{"compound": "Au₂Si₅Sr₂Zn", "space_group": "Amm2, #38", "method": "HSE06", "V/N [A^3/atom]": 19.8}
{"compound": "AlCdCuS₃", "space_group": "Cm, #8", "method": "r2SCAN", "remark": "doubtful", "reciprocal of the direction-averaged inverse hole effective mass [mₑ]": 1.023}